Computed values

triclinic Cs7Li2O8Si2 (P-1), (010) surface by GGA-PBE -> surface formation energy 0.08 J/m²
Ba2ZnPN (C2/m), (001) surface by r2SCAN+rVV10 -> surface formation energy 0.63 J/m²
hexagonal Ir3SiZr5 (P6_3/mcm), (10-11) surface by r²SCAN -> surface formation energy 1.57 J/m²
rhombohedral As4CsTh3 (R-3m), (0001) surface by r²SCAN -> surface formation energy 0.39 J/m²